First-principles data

Task: estimate the r2SCAN result for Li$_{6}$TcO$_{6}$ [#2].
Answer: calculated band gap 0.00 eV

Q: What does HSE06 give for Y$_{2}$SbAs [#194]?
A: The calculated band-gap energy (incl. SOC) is 0.00 eV.